DFT results

* NiSi3P4 (I-42m), (001) in-plane biaxial strain of +2%, no out-of-plane cell relaxation: r²SCAN strain energy 10.71 meV per atom, average in-plane stress (tensile positive) 4.825 GPa
* Ca3BN3 (P4/mmm), -2.4% (001) biaxial strain: MS2 theoretical Eg^dir 0.474 eV